crystal & space group & functional & result \\
\hline
Na3RuBr7 & Cm & r2SCAN+rVV10 & nearest-neighbour bond length d(Ru–Br) 2.47 angstrom; nearest-neighbour bond length d(Na–Br) 2.73 angstrom \\
Ba4NpTa3O12 & Im-3m & r2SCAN+U & nearest-neighbour bond length d(Ta–O) 1.98 angstrom; nearest-neighbour bond length d(Np–O) 2.21 angstrom; nearest-neighbour bond length d(Ba–O) 2.96 angstrom \\
Ag6AlF8 & P-3m1 & r²SCAN & nearest-neighbour bond length d(Al–F) 1.81 angstrom; nearest-neighbour bond length d(Ag–F) 2.33 angstrom \\
Hf2MoC3 & P-3m1 & r²SCAN & nearest-neighbour bond length d(Mo–C) 2.22 angstrom; nearest-neighbour bond length d(Hf–C) 2.28 angstrom \\
C16H14Cl2N2O2 & P21/c & r2SCAN+rVV10 & nearest-neighbour bond length d(H–N) 1.02 angstrom; nearest-neighbour bond length d(C–H) 1.08 angstrom; nearest-neighbour bond length d(C–O) 1.23 angstrom; d_NN(C–C) 1.39 angstrom; nearest-neighbour bond length d(C–Cl) 1.73 angstrom \\
Zr5PtSb3 & P63/mcm & r²SCAN & nearest-neighbour bond length d(Zr–Pt) 2.76 angstrom; d_NN(Zr–Zr) 2.91 angstrom; nearest-neighbour bond length d(Zr–Sb) 2.99 angstrom \\
BaMgIn6 & P4/mmm & r²SCAN & d_NN(In–In) 2.81 angstrom; nearest-neighbour bond length d(Mg–In) 2.99 angstrom; nearest-neighbour bond length d(Ba–In) 3.84 angstrom \\
K2Ga3 & I4/mmm & r²SCAN & d_NN(Ga–Ga) 2.51 angstrom; d_NN(K–K) 3.21 angstrom; nearest-neighbour bond length d(K–Ga) 3.46 angstrom \\